Calculated properties

Re₃TiS₄Se₄ in P3m1, No. 156 was studied in HSE06+D3(BJ), where its density of states within about 0.4 eV of the Fermi level equals 0.568 states/eV per atom.